trigonal ordered CdTe0.5S0.5 in P3m1 by an independent-particle absorption spectrum (r²SCAN, shifted to HSE06's gap) => theoretical absorption onset offset E_onset − E_g 0.12 eV, Δn(589 nm) 0.171, real part of the complex refractive index at 589 nm 2.66